Computed values

a free-standing (-111) film of 6 cation layers cut from monoclinic (P21/c) ZrO2, bare, doped with 2 In for Zr and 1 O vacancy per 44 Å² cell, dopants in the second cation layer
functional: r2SCAN+rVV10
remark: this method missed its lab check; includes a move of the O vacancy to the surface
segregation energy from the film's middle (negative if favorable): -0.339 eV per In